Compound, Space group, Theory, Result
Cu2MgSiTe4, "I-42m, #121", "the study of doping limits (r²SCAN+rVV10, against HSE06's band edges)", n-type doping limit (E_CBM − EF) 1.001 eV; p-type pinning level E_pin − E_VBM -0.07 eV
Ga4SbP3, Amm2, "the study of doping limits (r²SCAN+rVV10, against HSE06's band edges)", "n-type doping limit (E_CBM − EF) -0.26 eV; p-type pinning level E_pin − E_VBM -1.15 eV; lower of the two doping limits, each measured into the gap from its band edge -1.15 eV"
ZnAl2Se4, I-4, "the study of doping limits (r²SCAN, against HSE06's band edges)", n-type doping limit (E_CBM − EF) 0.41 eV; p-type pinning level E_pin − E_VBM 0.88 eV
Al5As3Se3, "Pmm2, #25", "the study of doping limits (r²SCAN+rVV10, against HSE06's band edges)", n-type doping limit (E_CBM − EF) 0.01 eV; p-type pinning level E_pin − E_VBM 0.18 eV
KV3O8 (potassium trivanadate), "P21/m, #11", "the study of doping limits (r²SCAN, against HSE06's band edges)", n-type doping limit (E_CBM − EF) -0.22 eV
Ag2GaAlTe4, "I-4, #82", "the study of doping limits (r²SCAN+rVV10, against HSE06's band edges)", n-type doping limit (E_CBM − EF) 0.779 eV; p-type pinning level E_pin − E_VBM -0.23 eV
antifluorite Rb2Se, Fm-3m, "the study of doping limits (r²SCAN, against HSE06's band edges)", n-type doping limit (E_CBM − EF) -0.81 eV; p-type pinning level E_pin − E_VBM 0.39 eV
AgMg2AlTe4, "I-42m, #121", "the study of doping limits (r²SCAN, against HSE06's band edges)", n-type doping limit (E_CBM − EF) 0.95 eV; p-type pinning level E_pin − E_VBM 0.53 eV
theta-alumina, "C2/m, #12", "the study of doping limits (r²SCAN, against HSE06's band edges)", n-type doping limit (E_CBM − EF) 0.47 eV; p-type pinning level E_pin − E_VBM 0.48 eV
ilmenite cadmium metastannate, "R-3, #148", "the study of doping limits (r²SCAN, against HSE06's band edges)", n-type doping limit (E_CBM − EF) -1.46 eV; p-type pinning level E_pin − E_VBM 1.79 eV
SmGaTe2, "P21/m, #11", "the study of doping limits (r²SCAN+rVV10, against HSE06's band edges)", "n-type doping limit (E_CBM − EF) 0.47 eV; p-type pinning level E_pin − E_VBM -0.13 eV; lower of the two doping limits, each measured into the gap from its band edge -0.13 eV"
CdSnSbP, Cc, "the study of doping limits (r²SCAN+rVV10, against HSE06's band edges)", "n-type doping limit (E_CBM − EF) -0.28 eV; p-type pinning level E_pin − E_VBM -0.08 eV; lower of the two doping limits, each measured into the gap from its band edge -0.28 eV"
Cs2Zn3S4, "Ibam, #72", "the study of doping limits (r²SCAN+rVV10, against HSE06's band edges)", "n-type doping limit (E_CBM − EF) 0.97 eV; p-type pinning level E_pin − E_VBM 0.57 eV; higher of the two doping limits, each measured into the gap from its band edge 0.97 eV"
Li8As2Se, Immm, "the study of doping limits (r²SCAN+rVV10, against HSE06's band edges)", n-type doping limit (E_CBM − EF) 0.453 eV; p-type pinning level E_pin − E_VBM 0.00 eV
Mg2Ge2SbP3, "C2, #5", "the study of doping limits (r²SCAN, against HSE06's band edges)", n-type doping limit (E_CBM − EF) 0.04 eV; p-type pinning level E_pin − E_VBM 0.24 eV
spinel CuIn5S8, -, "the study of doping limits (r²SCAN, against HSE06's band edges)", n-type doping limit (E_CBM − EF) -0.63 eV; p-type pinning level E_pin − E_VBM 0.56 eV
GeSb4Se7, "P-3m1, #164", "the study of doping limits (r²SCAN+rVV10, against HSE06's band edges)", n-type doping limit (E_CBM − EF) 0.33 eV
Ti2Sn3O10, "Cmm2, #35", "the study of doping limits (r²SCAN, against HSE06's band edges)", n-type doping limit (E_CBM − EF) -0.13 eV; p-type pinning level E_pin − E_VBM 1.43 eV
Sm2O2Se, P-3m1, "the study of doping limits (r²SCAN+rVV10, against HSE06's band edges)", "n-type doping limit (E_CBM − EF) -0.55 eV; p-type pinning level E_pin − E_VBM -0.55 eV; lower of the two doping limits, each measured into the gap from its band edge -0.55 eV"
calcite-type zinc carbonate, -, "the study of doping limits (r²SCAN+rVV10, against HSE06's band edges)", n-type doping limit (E_CBM − EF) 1.66 eV; p-type pinning level E_pin − E_VBM 0.44 eV
AgCuCdSnSe4, "I-4, #82", "the study of doping limits (r²SCAN, against HSE06's band edges)", n-type doping limit (E_CBM − EF) -0.15 eV; p-type pinning level E_pin − E_VBM 0.35 eV
Ag2ZnSnTeS3, "Cm, #8", "the study of doping limits (r²SCAN+rVV10, against HSE06's band edges)", "n-type doping limit (E_CBM − EF) 0.26 eV; p-type pinning level E_pin − E_VBM -0.21 eV; lower of the two doping limits, each measured into the gap from its band edge -0.21 eV"
Ag2GeS3, Cc, "the study of doping limits (r²SCAN+rVV10, against HSE06's band edges)", n-type doping limit (E_CBM − EF) 0.48 eV
LiAlTe2 (lithium aluminum telluride), "I-42d, #122", "the study of doping limits (r²SCAN, against HSE06's band edges)", n-type doping limit (E_CBM − EF) 0.86 eV; p-type pinning level E_pin − E_VBM 0.29 eV
HgCd3Se4, "P-43m, #215", "the study of doping limits (r²SCAN+rVV10, against HSE06's band edges)", "n-type doping limit (E_CBM − EF) -0.57 eV; p-type pinning level E_pin − E_VBM -0.09 eV; lower of the two doping limits, each measured into the gap from its band edge -0.57 eV"
CuGaTeS, "Cc, #9", "the study of doping limits (r²SCAN, against HSE06's band edges)", "n-type doping limit (E_CBM − EF) 0.64 eV; p-type pinning level E_pin − E_VBM -0.23 eV; lower of the two doping limits, each measured into the gap from its band edge -0.23 eV"
SrCu2GeSe4, "Ama2, #40", "the study of doping limits (r²SCAN, against HSE06's band edges)", n-type doping limit (E_CBM − EF) 0.87 eV; p-type pinning level E_pin − E_VBM -0.03 eV
SrMg5P4, "P-3m1, #164", "the study of doping limits (r²SCAN, against HSE06's band edges)", n-type doping limit (E_CBM − EF) -0.12 eV; p-type pinning level E_pin − E_VBM -0.05 eV
Cu3PSe2S2, Pmn21, "the study of doping limits (r²SCAN, against HSE06's band edges)", "n-type doping limit (E_CBM − EF) 1.01 eV; p-type pinning level E_pin − E_VBM -0.99 eV; lower of the two doping limits, each measured into the gap from its band edge -0.99 eV"
ZnIn2SnP4, I-42m, "the study of doping limits (r²SCAN, against HSE06's band edges)", n-type doping limit (E_CBM − EF) 0.192 eV; p-type pinning level E_pin − E_VBM 0.38 eV
In3GaP4, "P-43m, #215", "the study of doping limits (r²SCAN+rVV10, against HSE06's band edges)", "n-type doping limit (E_CBM − EF) -0.53 eV; p-type pinning level E_pin − E_VBM -0.41 eV; lower of the two doping limits, each measured into the gap from its band edge -0.53 eV"
BaAg2O2, "I41/amd, #141", "the study of doping limits (r²SCAN, against HSE06's band edges)", n-type doping limit (E_CBM − EF) 1.45 eV; p-type pinning level E_pin − E_VBM 0.21 eV